DFT results

Q: What does DD-RSH-CAM give for $\mathrm{Mg_{Ga}}$ in ordered Ga$_{0.125}$Al$_{0.875}$N in No. 8 (atomically ordered alloy)?
A: The closest magnesium–nitrogen distance, charge state +1 is 1.96 angstrom and the Mg displacement from the ideal lattice site, charge state +1 is 0.10 angstrom.

Q: What does PBE0-D3(BJ)//ωB97X-D3(BJ) give for the gas-phase dissociative ionization e⁻ + TeCl(NEt2) → Te(NEt2) + Cl⁺ + 2 e⁻ (remark: not checked against measurements)?
A: The reaction threshold energy from thermochemistry at 0 K is 15.72 eV.

Task: estimate the rev-vdW-DF2//r2SCAN+rVV10 result for the reaction Br* + H* → HBr(g) (recombinative desorption) at facing atoms of two dimer rows (Ge-Br and Ge-H) on otherwise H-terminated Ge(001)-(2×1) (surface cell area 2.56 nm²) (remark: r2SCAN+rVV10 missed its lab check on barriers; a spin crossing wasn't calculated).
Answer: barrier height 2.09 eV

Q: What does PBEsol on r2SCAN geometries give for Ni diffusing interstitially in B$_{2}$Ta in No. 191 (remark: not checked against measurements; a lower path may be missing)?
A: The migration energy in the (001) plane is 2.99 eV, the migration energy for three-dimensional diffusion is 3.06 eV, the dissolution energy of Ni at the rate-limiting saddle point (reference: bulk nickel) is 7.30 eV and the direct interstitial hopping barrier (no intermediate substitutional configuration) is 0.27 eV.

Q: What does LAK on r2SCAN geometries give for an O atom (bonded to 1 In and 2 Ga at 1.84 to 2.13 Å) in amorphous In-Ga-Zn oxide (In:Ga:Zn = 1:4:1) (defect-free, quenched sample 6) (remark: such values missed their lab check; a learned potential made the glass)?
A: The ¹⁷O NMR quadrupolar coupling parameter C_Q is 5.24 MHz.

Q: What does BEEF-vdW on rescaled rev-vdW-DF2 geometries give for H in place of one Ti atom 4.5 Å below the Si-terminated C49-TiSi2(021) surface (axes a < c < b, H sits at the side of the vacancy, whose formation is included) (remark: the same calculation in rev-vdW-DF2 missed its lab check on pure metals; the real surface would probably be partly covered by its own adatoms)?
A: The substitution energy of H for Ti, H from gaseous ½ H$_{2}$, Ti returned to solid Ti is 3.92 eV.

Task: estimate the rev-vdW-DF2 result for CH_ad on the CoAl(110) facet terminated by both Al and Co and already bearing AlCl at a surface density of 4.4 nm⁻² (0.91 nm² surface supercell).
Answer: shortest interfacial C–Co bond, adsorbate C to surface Co 1.82 angstrom, shortest interfacial C–Al bond, adsorbate C to surface Al 2.36 angstrom and r(C–H) within the adsorbate 1.10 angstrom

Task: estimate the r2SCAN result for Zr at the (10$\bar{1}$3)[1$\bar{2}$10] symmetric tilt grain boundary of hcp Ru (solute at the most compressed Ru site of the GB, 1 atom per 0.67 nm²) (remark: this method missed its lab check).
Answer: solute binding energy relative to a substitutional site in bulk Ru, negative if bound 0.11 eV

Task: estimate the RPBE at r2SCAN's lattice result for the $\mathrm{Si_{Al}}$-$\mathrm{Si_{Al}}$ associate in theta-Al$_{2}$O$_{3}$ (Cs geometry, charge q = 0).
Answer: ⟨d(Si–O)⟩ over 2 neighbours of the defect's second Si atom 1.752 angstrom and ⟨d(Si–O)⟩ over 2 O neighbors of one of the defect's two Si atoms 1.752 angstrom

Task: estimate the r2SCAN result for the 28 In atoms in amorphous indium gallium zinc oxide with an atomic ratio of In:Ga:Zn = 2:1:2 (undefected host, quenched structure no. 5) (remark: not checked against measurements; a learned potential made the glass).
Answer: σ of the initial-state In 1s CLS over atoms 0.32 eV, minimum initial-state In 1s binding energy shift relative to the mean -0.65 eV and max. initial-state In 1s BE shift (vs. the mean of these In atoms) 0.59 eV

Task: estimate the r2SCAN result for an O atom (bonded to 2 In and 2 Ga; 3.83 Å from the defect) at an O vacancy (charge 0; the missing O was bonded to 3 In and 1 Ga; nearest metals Ga at 1.8 Å, In at 2.0 Å, In at 2.0 Å, In at 2.8 Å and In at 3.6 Å) in a-In-Ga-O (cation ratio In:Ga = 1:2) (remark: such values missed their lab check; a learned potential made the glass).
Answer: ¹⁷O NMR quadrupolar coupling parameter C_Q 3.77 MHz and quadrupole asymmetry parameter η 0.64

Task: estimate the rev-vdW-DF2 result for an ordered monolayer of the phosphonic acid C6H2F5O3P (R-PO(OH)2 → RPO3H* + H*, R = pentafluorophenyl, H* on a surface anion) on pristine (110) surface of rutile SnO$_{2}$ (coverage 2.33 molecules nm⁻², 1 per surface cell) (remark: this kind of calculation missed its lab check; sensitive to the slab's thickness; such changes were mostly too negative; protons moved, so the layer isn't quite the equation's product).
Answer: Φ$_{coated}$ − Φ$_{uncoated}$ (step in E$_{vac}$ at zero band bending) -0.03 eV

Q: What does r2SCAN give for Ni-for-Al substitution at the NiAl(110)‖w-AlN(000$\bar{1}$) (N-terminated) coincidence interface (interface supercell with 8:11 surface cells, twist 12.4°, AlN strain components 3.7% and -2.7%, 1 antisite atom per 0.93 nm²) (remark: not checked against measurements; an idealized interface, with no sites tried inside the AlN; the conductor would break within itself first)?
A: The ΔE$_{seg}$^s, bulk NiAl substitutional site → NiAl fracture surface, antisite atom (negative if segregation is favored) is -0.19 eV.

Task: estimate the transition-state theory on HSE06-D3(BJ)//r2SCAN+rVV10 result for the etch step *GaBr2 + HBr(g) → *GaBr2-Br + H (on 1 As), where Br is shared with In (HBr splitting its H-Br bond; once the site has reacted with 2 HBr) on clean (110) facet of In$_{0.5}$Ga$_{0.5}$As (1.46 nm² supercell) (remark: not checked against measurements; the alloy is an ordered stand-in; the molecule first splits at other atoms).
Answer: log base 10 of the number of barrier crossings per second per open site from the gas at 600 °C and 1 Torr 4.6, log10 of the barrier-crossing rate constant in s⁻¹, from an intermediate, at 25 °C -6.0, log10 of the barrier-crossing rate constant in s⁻¹, from an intermediate, at 250 °C 2.0 and log10 of the barrier-crossing rate constant in s⁻¹, from an intermediate, at 600 °C 6.3

Q: What does LAK on r2SCAN geometries give for an O atom (bonded to 1 In, 1 Ga and 1 Zn; 3.77 Å from the defect) at an O vacancy with one H 3.6 Å away (charge -1; as H on metal; the missing O was bonded to 1 Ga and 3 Zn; the metals nearest to the vacant site are Zn at 1.2 Å, Ga at 1.6 Å, Zn at 2.4 Å, Ga at 3.0 Å and Ga at 3.5 Å) in amorphous In-Ga-Zn oxide (In:Ga:Zn = 1:3:2) (remark: such values missed their lab check; a learned potential made the glass; metals trap two of the electrons, and in HSE06 such forms are almost never as stable as charge +1)?
A: The ¹⁷O NMR quadrupolar coupling parameter C_Q is 3.98 MHz.

Q: What does RPBE on rescaled rev-vdW-DF2 geometries give for B adsorbed on Cu(100) (B at its most stable site, 1.7 atoms/nm²) (remark: the same calculation in rev-vdW-DF2 missed its lab check on pure metals)?
A: The adsorption energy of B relative to gas-phase BH$_{3}$ − 3/2 H$_{2}$ (negative = exothermic) is 0.13 eV.